DFT results

| crystal | symmetry | case | theory | remark | result |
|---|---|---|---|---|---|
| ordered Li$_{4}$Si$_{0.5}$Ge$_{0.5}$O$_{4}$ | Amm2 | - | rigid-ion Morse (force field) | - | cell volume per atom 10 Å³/atom |
| Sr$_{2}$TaSnO$_{6}$ | P4/mmm | - | LAK | doubtful | near-Fermi-level density of states (DOS, window half-width ≈ 0.2 eV) 0.118 states/eV per atom |
| ordered NbAs$_{0.5}$P$_{0.5}$ | Cm | - | TPSS | - | near-Fermi-level density of states (DOS, window half-width ≈ 0.4 eV) 0.278 states/eV per atom |
| ordered W$_{0.25}$Mo$_{0.75}$Te$_{2}$ | Pmm2 | +3% shear deformation between [010] and [001] | HSE06@PBE | - | calculated VBM–CBM gap 1.1 eV |
| CuCoSeTe | - | sheet, on the lattice of FeCoSeTe | DFT (PBE) | - | near-Fermi-level density of states (DOS, window half-width ≈ 0.2 eV) 0.849 states/eV per atom; spin polarization P close to the Fermi level -44.15 %; maximum local spin moment 1.771 μ_B |
| ordered Zr$_{0.5}$Ti$_{0.5}$Si$_{0.5}$Ge$_{0.5}$ | Pm | - | PET-OMat-S (machine-learned potential) | - | formation energy per atom -0.7 eV/atom |
| ordered Ga$_{0.5}$Al$_{0.5}$P$_{0.875}$As$_{0.125}$ | P3m1 | +1% [0001] uniaxial strain | PBE+D3(BJ) | - | CBM effective mass 0.31 m₀ |
| CdBe$_{4}$SSe$_{4}$ | Imm2 | - | PET-MAD-S 1.6 (machine-learned potential) | - | formation energy per atom -0.9 eV/atom |
| LaAu3InAl | P2/m | - | RPBE | - | formation energy per atom -0.6 eV/atom |
| ZrPtSi | P4$_{2}$22 | - | DFT-LDA | doubtful: it includes the strain energy of another functional's geometry | formation energy per atom -0.6 eV/atom |
| C | Fd-3m | -2% biaxial strain in the (001) plane | MEAM (force field) | - | strain energy E$_{s}$ 8.838 meV per atom; average in-plane stress (tensile positive) -12.72 GPa |
| Li$_{2}$SnPbI$_{6}$ | P4/mmm | - | PET-MAD-S 1.6 (machine-learned potential) | without LO-TO splitting | maximum zone-center phonon frequency (no LO-TO splitting) 128 1/cm |